Q: What does MACE-MPA-0 (machine-learned potential) give for BaPt5 [P6/mmm] (-1% biaxial strain in the (0001) plane)?
A: The V/N is 20 Å3/atom.

Q: What does PET-OMat-S (machine-learned potential) give for Pb2Sn4S3Se3 [Pm] (-1.5% uniaxial strain along [001])?
A: The V/N is 27 Å3/atom.

Task: estimate the PBE result for ordered Hg0.5Zn0.5Se [P3m1] (at 1 GPa).
Answer: V/N 27 Å3/atom

Q: What does PBEsol give for NbMo4 [R-3m]?
A: The V/N is 16 Å3/atom.

Q: What does LDA give for B6N5Sb [Cm]?
A: The V/N is 12 Å3/atom.

Q: What does r2SCAN give for GaAlAsSb [P3m1]?
A: The V/N is 26 Å3/atom.

Task: estimate the PBEsol result for TiV3O6 [R3].
Answer: V/N 10 Å3/atom

Q: What does PBE give for Pb2ZrSnO6 [R3m]?
A: The V/N is 15 Å3/atom.